Calculated properties

At the HSE06 hybrid DFT level, ordered Hf$_{0.25}$Zr$_{0.5}$Ti$_{0.25}$N (Fmmm, No. 69) (remark: doubtful: it includes the strain energy of another functional's geometry) shows a ΔH$_{f}$ of -1.79 eV/atom.
At the DFT (PBEsol) level, PtAu$_{4}$Li$_{4}$ (I4/mmm, No. 139) shows a ΔH$_{f}$ of -0.47 eV/atom.
According to WC, TaRhAu (I4mm) (remark: doubtful: it includes the strain energy of another functional's geometry) has a ΔH$_{f}$ of -0.37 eV/atom.
At the BLYP level, BaNiS2O8 (R-3) (remark: doubtful: it includes the strain energy of another functional's geometry) shows a ΔH$_{f}$ of -1.61 eV/atom.
According to DFT (PBEsol), WMn$_{2}$ (Fd$\bar{3}$m, No. 227) has a ΔH$_{f}$ of -0.12 eV/atom.
According to DFT (PBEsol), Cu$_{3}$TeSe$_{3}$Br (R3m, No. 160) has a ΔH$_{f}$ of -0.15 eV/atom.
At the DFT (PBEsol) level, B$_{5}$N$_{2}$Sb$_{3}$ (Cm, No. 8) shows a ΔH$_{f}$ of 0.54 eV/atom.
At the r2SCAN meta-GGA level, Hf$_{4}$CN (Cmmm, No. 65) shows a ΔH$_{f}$ of -1.10 eV/atom.
According to r2SCAN meta-GGA, SrAu2GeO4 (I222) has a ΔH$_{f}$ of -1.39 eV/atom.
At the RPA@r2SCAN level, NbPd (P4/nmm, No. 129) shows a ΔH$_{f}$ of -0.33 eV/atom.
At the r2SCAN meta-GGA level, Li2KICl2 (I-42m) shows a ΔH$_{f}$ of -1.92 eV/atom.
According to vdW-DF-C09, LiScRhPt (F$\bar{4}$3m, No. 216) has a ΔH$_{f}$ of -0.81 eV/atom.
According to OFR2, FeTe (P6$_{3}$/mmc, No. 194) has a ΔH$_{f}$ of 0.03 eV/atom.
At the r2SCAN+rVV10+SOC level, CdAt$_{2}$ (R$\bar{3}$m, No. 166) (remark: doubtful: it includes the strain energy of another functional's geometry) shows a ΔH$_{f}$ of -0.42 eV/atom.
At the rev-vdW-DF2 level, WVTe4 (Cmm2) shows a ΔH$_{f}$ of -0.14 eV/atom.
According to r2SCAN meta-GGA, MgNb2C (R3m) has a ΔH$_{f}$ of -0.36 eV/atom.